Within DFT (PBEsol), the KCoMnAs2 (100) surface (I-4m2, tetragonal) (t_film = 5.7 Å) (remark: doubtful) is found to have a spin polarization P close to the Fermi level of 0.49 %. Within MACE-MPA-0 (machine-learned potential), a neutral Ba antisite on the Zr site in cubic perovskite BZO (40-atom cell, chemical potentials of the pure elements) is found to have a formation energy E_f of 8.67 eV. SnHf2SiO8 (Pmmm) was studied in SevenNet-l3i5 (machine-learned potential), where its θD from elastic constants equals 528.1 K. Within DFT-LDA, a sheet of HfPtSe4 is found to have a conduction band minimum below the vacuum level of 4.79 eV. Within DFT-LDA, the Mn2GaSi (100) surface (Pmn21, orthorhombic) (t_film = 5.8 Å) (remark: doubtful: it includes the strain energy of another functional's geometry) is found to have a γ_surf of 2.01 J/m^2. Br substituting for S (next to 3 Ta) in TaWS4 (P-6m2, hexagonal) (sublattice concentration 1/16) was studied in PBE+D3(BJ), where its substitutional energy equals -0.10 eV. Within DFT (PBE), the ordered PbSe0.5Te0.5 (11-20) surface (R-3m, rhombohedral) (t_film = 9.0 Å) is found to have a conduction band minimum below the vacuum level of 3.76 eV. Se substituting for P in Mg2PBr (R3m, rhombohedral) (sublattice concentration 1/7) was studied in DFT (PBE), where its a-axis length equals 4.305 Å, its unit-cell parameter c equals 21.43 Å, its average of the 4 shortest interatomic distances from the doping site equals 2.615 Å and its atomic volume change ΔΩ/Ω0 equals 1.046 %. Within DFT (r2SCAN), SiCO4 (P2, monoclinic) is found to have a calculated largest energy gap near the Fermi level of 7.267 eV and a calculated HOMO-LUMO gap of 7.267 eV. Within LDA (VWN), ordered In0.5Ga0.5S (R3m, rhombohedral) is found to have an orientationally averaged effective hole mass (harmonic average) of 0.238 mₑ. GaAl2SbAs2 (P3m1, trigonal) was studied in PET-MAD-S 1.6 (machine-learned potential), where its volume equals 25.0 Å^3/atom. The (100) surface of CrCS (Pmn21) (4.3 Å film) was studied in DFT (PBE) (remark: doubtful), where its calculated band-gap energy equals 0.17 eV. the ZrVP (001) surface (Pnma, orthorhombic) (t_film = 15.6 Å) was studied in DFT (r2SCAN), where its workfunction equals 3.82 eV. Within DFT (PBEsol), the (001) surface of rock-salt PbTe (Fm-3m) (16.1 Å film) is found to have a mean NN distance of 3.109 Å, a height difference between the highest and lowest nuclei in the film of 12.86 Å and a min. internuclear distance of 3.046 Å. As measured, TaC (phase not stated) has a mean surface energy of 1.29 J/m² (1373 K). Within MACE-MPA-0 (machine-learned potential), the rock salt tantalum monocarbide (001) surface (t_film = 4.5 Å) is found to have a γ_surf of 1.95 J/m^2. the CoAuSi4 (11-20) surface (R-3m, rhombohedral) (t_film = 7.8 Å) was studied in DFT (PBE), where its mean NN distance equals 2.319 Å, its height difference between the highest and lowest nuclei in the film equals 6.081 Å and its min. internuclear distance equals 2.237 Å. the MoGeSi (100) surface (Pnma, orthorhombic) (t_film = 9.3 Å) was studied in DFT (PBEsol), where its γ_surf equals 2.29 J/m^2. A two-dimensional crystal of ordered PtS0.5Te0.5 (R3m, rhombohedral) (layer number N = 1) was studied in DFT-LDA, where its cleavage energy Ecl equals 0.67 J/m^2. In the lab, BaO (Fm-3m) shows a band gap of 3.98 eV (NaCl structure, 2 K, direct, at X). Within PW91, rock-salt BaO (Fm-3m) is found to have a calculated band-gap energy of 2.05 eV. Sb substituting for Si (site 2 of 3) in 6H-silicon carbide (P63mc, hexagonal) (sublattice concentration 1/24) was studied in vdW-DF2 (remark: doubtful), where its M_tot per cell equals 0.382 μ_B and its max. atomic spin moment ms equals 0.041 μ_B. Within DFT (r2SCAN), the α-quartz germania (0001) surface (t_film = 9.5 Å) is found to have a VBM depth below vacuum of 8.63 eV. Within DFT (PBEsol), ZrTi5N6 (P-3m1) is found to have an a-axis length of 3.014 Å and a unit-cell parameter c of 14.80 Å. Ta substituting for Nb in Cr3Si-type Nb3Pt (sublattice concentration 1/24) was studied in PET-OMat-S (machine-learned potential), where its substitutional energy equals -0.04 eV. Within rev-vdW-DF2, the antifluorite diiridium phosphide (111) surface (t_film = 16.1 Å) (remark: doubtful) is found to have an electronic density of states near the Fermi level (within about 0.2 eV) of 0.324 states/eV per atom.